Computed values

At the DFT (PBEsol) level, monoclinic Pb₂SiTeSe₃ (P2₁/m, #11) shows an electron effective mass of 0.25 m_e.
According to DFT-LDA, rhombohedral Ca₃SO₆ (R3̄, #148) (on the lattice of Ca3SeO6) (remark: doubtful) has an electron effective mass of 0.59 m_e.
According to HSE06 hybrid DFT, trigonal BiMgKBr₆ (P312, #149) (at 3 GPa) has an electron effective mass of 0.70 m_e.
At the HSE06 hybrid DFT level, orthorhombic ZrZnCu₂S₄ (Pmn2₁, #31) (remark: doubtful) shows an electron effective mass of 1.18 m_e.